According to transition-state theory on optB88-vdW//r2SCAN+rVV10, the reaction O-H* + Si(nBu)(OH)3 → O-Si(nBu)(OH)2* + H2O (Si(nBu)(OH)3 = butyltrihydroxysilane) on amorphous SiO2 with 4.1×10¹⁴ OH/cm² (1.45 nm² cell, gas at 10 Pa) (remark: r2SCAN+rVV10 missed its lab check on sticking probabilities; one patch of a glass that a learned potential made; the slab has a lower form; with estimated vibrations) has a log10 of the net rate per site in s⁻¹, ignoring competing reactions (150 °C) of -2.8, a log10 of the net rate per site in s⁻¹, ignoring competing reactions (250 °C) of -1.5, a log10 of the net rate per site in s⁻¹, ignoring competing reactions (350 °C) of -1.9 and a log10 of the net rate per site in s⁻¹, ignoring competing reactions (450 °C) of -2.1.